Computed values

Formula  Space group  System  Method  Result
Rh<sub>2</sub>AlSi<sub>2</sub>  C2/m  -  MGGAC  DOS near E<sub>F</sub> (about ±0.4 eV) 0.225 states/eV per atom
SrCa<sub>2</sub>PbTe<sub>3</sub>Se  Pm  -  PBEsol  average volume per atom 31.7 Å3/atom
TaW<sub>3</sub>  Immm  +2% (001) biaxial strain  HSE06  minimum optical phonon frequency ω<sub>min</sub> at the Γ point (imaginary modes negative) 154.6 cm⁻¹
strontium cadmium oxide SrCdO2  #123  -  r²SCAN+D3(BJ)-ATM  average volume per atom 14.9 Å3/atom